DFT results

## cubic perovskite YbCsF₃(110) surface in Pm3̄m, half a plane of CsYbF termination above 2 F
r²SCAN results
work function: 2.45 eV

## Mn₄CoO₈(001) surface in C2/m, 4 O termination above CoMn₃
r²SCAN results
work function: 6.88 eV

## InIr₂Ca₂(101) surface in Immm, half a plane of In termination above Ca
r²SCAN results
work function: 3.11 eV

## Ta5B6 in Cmmm, (001) surface, ending in Ta3B2 over Ta2B4
r²SCAN results
work function: 4.41 eV

## CuNdSi(101̄2) surface in P6₃/mmc, CuSi termination above 2 Nd
r²SCAN results
work function: 3.55 eV

## antiperovskite La3AlN in Pm-3m, (110) surface, ending in half a plane of La over LaAlN
r2SCAN+rVV10 results
work function: 2.29 eV

## double perovskite OsNiBa₂O₆(111) surface, BaO₃ termination above Os
r²SCAN results
work function: 3.45 eV

## PdScY(100) surface in Pnma, Pd termination above Sc
r²SCAN results
work function: 3.43 eV

## MoN(101̄0) surface in P6₃/mmc, N termination above 2 Mo
r²SCAN results
work function: 4.82 eV
lab value: MoN (phase not stated): work function 5.33 eV (capacitor top electrode material)

## Sn₂Ag₂ScY(101̄2) surface in P3m1, Sn termination above YScAg
r²SCAN results
work function: 4.23 eV

## Ga₄NiY(010) surface in Cmcm, half a plane of Ga termination above Ga
r²SCAN results
work function: 4.28 eV

## NaZr2AsTe2 in R-3m, (10-11) surface, ending in Te over Na, Zr and As
r2SCAN+rVV10 results
work function: 3.48 eV